gaseous TiPhCl2, name: dichloro(phenyl)titanium; ωB97M-V//ωB97X-D3(BJ) (remark: not checked against measurements); adiabatic ionisation energy to the rearranged cation: 7.70 eV
gaseous SnCl3(OtBu), name: (tert-butoxo)trichlorotin; r²SCAN-D4//ωB97X-D3(BJ) (remark: not checked against measurements; the ion is at best metastable); adiabatic ionization energy: 9.22 eV
gaseous SbH2(NEtMe), name: (ethylmethylamido)dihydridoantimony; r²SCAN-D4//ωB97X-D3(BJ) (remark: not checked against measurements; the ion is at best metastable); adiabatic ionization energy: 7.24 eV; electron affinity (adiabatic): -0.03 eV; vertical detachment energy (VDE) of the anion: 1.04 eV
gaseous CdI2, name: cadmium diiodide; CCSD(T)//ωB97X-D3(BJ) (remark: not checked against measurements); adiabatic ionization energy: 9.45 eV; electron affinity (adiabatic): 1.62 eV
gaseous WCl5(OiPr), name: pentachloro(isopropoxo)tungsten; ωB97M-V//ωB97X-D3(BJ) (remark: not checked against measurements; the ion is at best metastable); adiabatic ionization energy: 9.56 eV
gaseous BMeI, name: iodo(methyl)boron; ωB97M-V//ωB97X-D3(BJ); adiabatic ionization energy: 6.40 eV
gaseous Rh(CO)(NO), name: carbonyl(nitrosyl)rhodium; ωB97M-V//ωB97X-D3(BJ) (remark: not checked against measurements; unsure, as CCSD(T) disagrees; the double hybrid and the other functionals disagree); adiabatic ionization energy: 8.10 eV
gaseous HBr, name: hydrogen bromide; PBE0-D3(BJ)//ωB97X-D3(BJ) (remark: not checked against measurements); adiabatic ionization energy: 11.49 eV
gaseous CoI, name: cobalt monoiodide; PBE0-D3(BJ)//ωB97X-D3(BJ) (remark: not checked against measurements; an electronic state is unsure); adiabatic ionization energy: 8.12 eV
gaseous PtBr2, name: platinum dibromide; B2GP-PLYP-D3(BJ)//ωB97X-D3(BJ) (remark: not checked against measurements; a ground state's spin is unsure); adiabatic ionization energy: 9.88 eV
gaseous Mn2(CO)10, name: dimanganese decacarbonyl; ωB97M-V//ωB97X-D3(BJ) (remark: not checked against measurements; far from the other functionals; the double hybrid and the other functionals disagree); adiabatic ionisation energy to the rearranged cation: 7.48 eV
gaseous Zr(OMe)3(OH2), name: aquatrimethoxozirconium; ωB97M-V//ωB97X-D3(BJ) (remark: not checked against measurements); adiabatic ionization energy: 4.53 eV